First-principles data

formula	case	method	result
gaseous La(NCO)3⁻	doublet, anion of: tris(isocyanato)lanthanum	ωB97X-D3(BJ)	Hirshfeld partial charge on lanthanum 0.61 e; Hirshfeld charge on each isocyanato ligand -0.54 e; Hirshfeld spin density on La 0.93; Hirshfeld spin population on each isocyanato ligand 0.02
gaseous LaCl2(NiPr2)⁺	doublet, cation of: dichloro(diisopropylamido)lanthanum	ωB97X-D3(BJ)	Hirshfeld partial charge on lanthanum 0.96 e; q_Hirshfeld per Cl atom -0.26 e; Hirshfeld fragment charge, NiPr₂ 0.56 e; Hirshfeld spin density on La 0.03; Hirshfeld spin density on each chlorine atom 0.01; NiPr2 ligand Hirshfeld spin population 0.96
gaseous La(NH2)(NMe2)2⁻	doublet, anion of: amidobis(dimethylamido)lanthanum	ωB97X-D3(BJ)	Hirshfeld partial charge on lanthanum 0.20 e; Hirshfeld charge of the amido ligand -0.38 e; q_Hirshfeld per NMe2 ligand -0.41 e; Hirshfeld spin density on La 0.90; Hirshfeld spin population ρs(amido) 0.02; integrated Hirshfeld spin density on each dimethylamido ligand 0.04